compound  symmetry  theory  computed smallest direct band-gap energy Eg,dir [eV]
LuYO2Cl2  Pmmn  hybrid DFT (HSE06)  6.18